First-principles data

Within r2SCAN meta-GGA, Ta3Nb5(100) surface in P4/mmm, no. 123 (top layer TaNb3, then Ta2Nb2) is found to have a vacuum work function of 3.59 eV.
C on P's site in Ga5P3Se3 in Pmm2 (site 1c at 0.5 0 0.75) was studied in HSE06 hybrid DFT, where its ε(0/-1) − Ev equals 0.08 eV and its Ec − ε(0/-1) equals 1.51 eV.
Within r2SCAN with HSE06 band edges, a Zr-site vacancy in Ba2Zr7O16 in R-3, no. 148 (18f (0.0, 0.37, 0.88), growth conditions giving the lowest defect formation energy) is found to have an energy of formation for net charge -4 with the electron chemical potential at the VBM of 13.68 eV.
The (100) surface of YbCu in Pnma (ending in Cu over Yb) was studied in r2SCAN meta-GGA, where its vacuum work function equals 3.66 eV.
A self-trapped hole polaron in Sr2Bi2O2Se3 in C2/m, no. 12 was studied in r2SCAN meta-GGA (remark: no self-trapped carrier was found), where its trapping energy equals 0.00 eV.
A Ni atom occupying a Zr lattice site in MgZrN2 in R-3m, no. 166 was studied in r2SCAN with HSE06 band edges (remark: further charges may be stable), where its unpaired electron number in the q = 0 state equals 0.00, its unpaired electron number in the q = -1 state equals 1 and its unpaired electron number in the q = -2 state equals 2.
A Ga-site vacancy adjacent to the H interstitial in β-Ga2O3 in C2/m, no. 12 was studied in HSE06 hybrid DFT (remark: the host may rearrange around v_Ga–H_i(+1); v_Ga–H_i can rearrange into a lower defect; v_Ga can rearrange into a lower defect), where its association energy ((V(Ga)-H(i))• from V(Ga)× + H(i)•, positive if bound) equals 1.90 eV.
A Be interstitial in RbZnBe3F9 in P-6c2, no. 188 was studied in HSE06 hybrid DFT (remark: further charges may be stable), where its ε(+2/+1) − Ev equals 5.71 eV, its Ec − ε(+2/+1) equals 3.10 eV, its ε(+1/0) − Ev equals 8.63 eV and its Ec − ε(+1/0) equals 0.17 eV.
Within r2SCAN with HSE06 band edges, a Mo atom occupying an As lattice site in HoAsO4 in I41/amd, no. 141 (in the growth environment that most promotes this defect) is found to have a formation energy with the Fermi level at midgap of -0.35 eV.
Within r2SCAN with HSE06 band edges, a F atom occupying an O lattice site in V2O3(SeO4)2 in C2/c, no. 15 (Wyckoff position 8f (0.15, 0.12, 0.91)) (remark: further charges may be stable) is found to have an unpaired electron number in the q = +1 state of 0.00 and an unpaired electron number in the q = 0 state of 1.
A S atom occupying an O lattice site in YP5O14 in C2/c, no. 15 (Wyckoff position 8f (0.08, 0.07, 0.09)) was studied in DD-RSH-CAM, where its ε(+2/+1) − Ev equals 3.17 eV, its Ec − ε(+2/+1) equals 7.19 eV, its ε(+1/0) − Ev equals 3.43 eV and its Ec − ε(+1/0) equals 6.93 eV.
Within r2SCAN with HSE06 band edges, a Dy atom occupying a Mg lattice site in corundum-type Mg4Nb2O9 (defect at 4d (1/3, 2/3, 0.31), optimal synthesis conditions for its formation) (remark: further charges may be stable) is found to have an energy of formation for net charge +1 with the electron chemical potential at the VBM of -2.57 eV and an energy of formation for net charge 0 with the electron chemical potential at the VBM of 1.75 eV.
A Sc-site vacancy in Cu2ScGaO4 in P-3m1, no. 164 was studied in HSE06 hybrid DFT, where its ε(-2/-3) − Ev equals 0.99 eV and its Ec − ε(-2/-3) equals 1.53 eV.
Mg on Na's site in Na3Tm2InSe6 in C2/m (site 4g at 0 0.33 0, in the growth that favours it most) was studied in r2SCAN+rVV10 with HSE06 band edges, where its energy of formation for net charge +1 with the electron chemical potential at the VBM equals -0.99 eV and its energy of formation for net charge 0 with the electron chemical potential at the VBM equals 1.18 eV.
Within r2SCAN+rVV10, RbHg3Cl7 in C2/m, no. 12 is found to have an exfoliation energy of the unrelaxed monolayer of 49.6 meV/Å^2, an interlayer spacing in the crystal of 5.39 Å and a shortest interlayer contact distance d_min of 3.02 Å.
Within DD-RSH-CAM, interstitial H in Sr3Ga2O6 in I4/mmm is found to have an ε(+1/-1) − Ev of 3.16 eV and an Ec − ε(+1/-1) of 1.17 eV.
Within r2SCAN with HSE06 band edges, Sb on Ge's site in chalcopyrite CdGeP2 in I-42d is found to have a 300 K emission peak width (FWHM) for capture of a VBM hole by the 0 charge state of 0.32 eV.
A Mg atom occupying a Si lattice site adjacent to the O interstitial in beta-Si3N4 in P63/m, no. 176 was studied in PBE0 (remark: Mg_Si–O_i(+1) can rearrange into a lower defect; Mg_Si–O_i(0) can rearrange into a lower defect; Mg_Si–O_i can rearrange into a lower defect), where its ε(+1/0) − Ev equals 0.69 eV.
HfSi2O6(110) surface in C2/c, no. 15 (top layer O, then HfO, from the bulk band edges) was studied in r2SCAN meta-GGA, where its CBM depth below vacuum equals 1.26 eV.
The (110) surface of YGe2 in Cmmm (ending in Ge over Ge and Ge) was studied in r2SCAN meta-GGA, where its surface energy averaged over both terminations equals 1.06 J/m^2 and its average tensile surface stress (τ11 + τ22)/2 equals 0.8 N/m.
Within HSE06 hybrid DFT, Sr2YTaO6(001) surface in I4/m, no. 87 (top layer YTaO4, then O, from the bulk band edges) is found to have a CBM depth below vacuum of 0.54 eV.
A Rb-site vacancy in RbGaCr2O8 in C2/m, no. 12 was studied in r2SCAN with HSE06 band edges, where its ε(+2/+1) − Ev equals 0.27 eV, its Ec − ε(+2/+1) equals 3.49 eV, its ε(0/-1) − Ev equals 1.09 eV and its Ec − ε(0/-1) equals 2.67 eV.
BaPdIn2(010) surface in Cmcm, no. 63 (top layer Ba, then 2 In) was studied in r2SCAN meta-GGA, where its shift of the outer Ba atoms toward the vacuum, relative to the slab midplane equals -0.33 Å.
The Cl interstitial in anatase TiO2 was studied in DD-RSH-CAM, where its ε(+3/+1) − Ev equals 2.48 eV, its Ec − ε(+3/+1) equals 2.17 eV, its ε(+1/0) − Ev equals 2.98 eV, its Ec − ε(+1/0) equals 1.66 eV, its ε(0/-1) − Ev equals 3.07 eV and its Ec − ε(0/-1) equals 1.58 eV.
Within HSE06 hybrid DFT, the (011) surface of LaPO4 in P21/c (ending in O over O and La, from the bulk band edges) is found to have a CBM depth below vacuum of 0.75 eV.
Within r2SCAN meta-GGA, a random solid solution of AlxMn1−xAs (x = 0.733) in F-43m, no. 216 is found to have a mean absolute spin magnetic moment within Mn atomic spheres of 3.89 μ_B and a mean absolute spin magnetic moment within As atomic spheres of 0.07 μ_B.
Within HSE06 hybrid DFT, SrCaO2(10-17) surface in R-3m, no. 166 (top layer a half layer of Sr, then O, from the bulk band edges) is found to have an IP of 4.05 eV.
A S atom occupying a F lattice site in CsSi(P2O7)F in P21, no. 4 was studied in r2SCAN with HSE06 band edges (remark: further charges may be stable), where its 300 K emission peak width (FWHM) for capture of a VBM hole by the -1 charge state equals 0.68 eV.
Within HSE06 hybrid DFT, ZnSeO4·H2O(011) surface in C2/c, no. 15 (top layer O (out of 3 O), then 2 O (out of 3 O) and SeH, from the bulk band edges) is found to have a CBM depth below vacuum of 4.25 eV.
Within r2SCAN meta-GGA, an excess electron self-trapped as a small polaron in inverse spinel Mg2SnO4 in Imma, no. 74 (remark: no self-trapped carrier was found) is found to have a trapping energy of 0.00 eV.
A Be-site vacancy in wurtzite BeTe in P63mc, no. 186 was studied in r2SCAN with HSE06 band edges, where its ε(0/-1) − Ev equals 0.15 eV, its Ec − ε(0/-1) equals 2.76 eV, its ε(-1/-2) − Ev equals 0.61 eV and its Ec − ε(-1/-2) equals 2.31 eV.
An Al atom occupying a Mg lattice site in MgZn3O4 in Cm, no. 8 was studied in HSE06 hybrid DFT, where its ε(+1/0) − Ev equals 3.02 eV and its Ec − ε(+1/0) equals 0.05 eV.